ordered Hf2In0.5Ga0.5N (P-6m2), oxygen-for-nitrogen substitution, site fraction 1/8
functional: DFT (LDA)
density of states within about 0.4 eV of the Fermi level: 0.348 states/eV per atom

GaAl6N3P4 (R3m), neutral gallium-on-aluminum antisite (site 5 of 6), supercell size: 42 atoms, reference: pure elements
functional: DFT (r2SCAN)
formation energy: 0.43 eV

MgAg3ZnGa (P2_1/m), (001) surface, film thickness 8.9 Å
functional: WC
remark: doubtful: it includes the strain energy of another functional's geometry
surface energy: 0.96 J/m2

Co3Ni2Si5 (P4/mmm), (110) surface, 7.9 Å film
functional: hybrid DFT (HSE06)
work function: 4.84 eV

La5Ir2 (C2/c), (001) surface, 7.3 Å film
functional: optB88-vdW
theoretical band gap: 0.00 eV

ordered Mo0.5W0.5Se3 (Amm2)
functional: rVV10
volume: 25.6 Å³/atom

VS2N3Cl2 (P-1), neutral vacancy on the nitrogen sublattice (next to 2 S), supercell size: 32 atoms
functional: DFT (r2SCAN)
net spin moment of the cell: 1 μB
largest spin moment on one atom: 0.731 μB

Sc2RuBi (P4/mmm)
functional: DFT-PBEsol
elastic constant C44: 7.72 GPa
Poisson's ratio (Hill average): 0.387

ordered CdSi0.25Ge0.75PAs (P1)
functional: PBE0
remark: doubtful: it includes the strain energy of another functional's geometry
energy of mixing from CdSiPAs and CdGePAs in the Cc structure: 0.566 meV/atom

TbTlSe2 (R-3m)
functional: TM
net magnetic moment: 1.49 μB/atom

Sc3InAl3N7 (Cm), lead-for-scandium substitution (site 3 of 3), site fraction 1/9
functional: vdW-DF2
remark: doubtful: it includes the strain energy of another functional's geometry
substitution energy: 7.77 eV

Ag4HgGe2S7 (Cc), zinc-for-silver substitution (site 4 of 4), site fraction 1/8
functional: r2SCAN+D3(BJ)-ATM
remark: doubtful: it includes the strain energy of another functional's geometry
substitution energy: -0.20 eV